{"compound": "FeB-type hafnium monosilicide", "space_group": "No. 62", "method": "DFT (PBE)", "density of states at the Fermi level [states/eV per atom]": 0.197}
{"compound": "B1 indium(III) nitride", "method": "LDA (VWN)", "density of states at the Fermi level [states/eV per atom]": 0.013}
{"compound": "GeTe (germanium monotelluride)", "space_group": "No. 194", "method": "DFT-LDA", "density of states at the Fermi level [states/eV per atom]": 0.167, "mean Fermi velocity [10⁵ m/s]": 6.304, "energy relative to the rocksalt structure [meV/atom]": 62.30}
{"compound": "TiNbO4", "space_group": "No. 65", "method": "rSCAN", "density of states at the Fermi level [states/eV per atom]": 0.601}